Within BLYP+D3(BJ), ordered SnS1.5Se0.5 [Cm, No. 8] (+2.4% biaxial strain in the (100) plane, other dimensions held) (remark: doubtful) is found to have a conduction-band effective mass of 0.37 mₑ.